Calculated properties

According to r²SCAN, Sc6SbP2S3 (C2/m, monoclinic) has an average net Bader charge per Sc atom of 1.66 e, an average net Bader charge per Sb atom of -1.53 e, an average net Bader charge per P atom of -1.90 e and an average net Bader charge per S atom of -1.54 e.
At the r²SCAN level, Zr6SnBi (Amm2, orthorhombic) shows a formation energy of -0.34 eV per atom.
According to r²SCAN, BaEu (P4/nmm, tetragonal) has a Ba-5d N(EF) per eV per Ba atom of 0.82, a Eu-5d N(EF) per eV per Eu atom of 0.54 and a Eu-4f N(EF) per eV per Eu atom of 0.12.
According to HSE, YIn4Br7 (C2/m, monoclinic) has a calculated energy band gap of 2.60 eV.
According to r²SCAN, Sr2IrPdAl4 (Amm2, orthorhombic) (remark: metallic, and in good metals electrons carry most of the heat) has a K/G of 1.66, a longitudinal sound velocity vL of 4.50 km/s, a transverse wave speed cT of 2.60 km/s, an average acoustic velocity of 2.89 km/s, a TD of 305 K and a minimal lattice thermal conductivity (k_min) of 0.68 W m⁻¹ K⁻¹.
At the r²SCAN level, ScFe6Ge6 (P6/mmm, hexagonal) shows a L* (CIELAB colour) of 77, a CIELAB a* of -1, a b* of 6 and a chroma (C*ab) of 6.
At the r²SCAN level, FeRu2Rh9 (P4/mmm, tetragonal) shows a largest magnetic moment from the spin density integrated over an atomic sphere of 3.39 Bohr magnetons.
At the r²SCAN level, YScMg14 (P4/mmm, tetragonal) shows an average volume per atom of 23.2 Å3/atom.
According to r²SCAN, TbMnB4 (Pbam) (remark: 4f levels left out) has a calculated energy band gap of 0.00 eV.
According to r²SCAN, Ag2InF5 (Pnma, orthorhombic) has an Ag 4d orbital occupancy per atom of 10, a silver 4d band centre (filled states only, valence band top at zero) of -0.68 eV, an In 5s orbital occupancy per atom of 0.4, an indium 5s band centre (filled states only, valence band top at zero) of -6.50 eV, an In 5p orbital occupancy per atom of 0.5 and an indium 5p band centre (filled states only, valence band top at zero) of -4.98 eV.
According to r²SCAN, TaNb5Mo6 (Immm) has a Ta-5d N(EF) per eV per Ta atom of 0.36, a Nb-4d N(EF) per eV per Nb atom of 0.37 and a Mo-4d N(EF) per eV per Mo atom of 0.54.
At the r2SCAN+rVV10 level, Rb2CdBr2Cl2 (I4/mmm, tetragonal) shows an electron band mass of 0.47 m_0.